First-principles data

hexagonal Zr₃PdPtNiAl₃ (P6̄) by DFT-PBEsol => calculated band gap 0.00 eV
orthorhombic BeCd₃Te₂Se₂ (Cmm2) by DFT (LDA) => calculated band gap 0.91 eV
tetragonal ZnTa₂O₆ (P4₂/mnm) by GW (G0W0 from r²SCAN) => calculated band gap 4.41 eV [measured: ZnTa2O6 (Pbcn): band gap = 4.36 eV]
tetragonal Fe₁₃Ir₃ (P4/mmm) by DFT-r2SCAN => calculated band gap 0.00 eV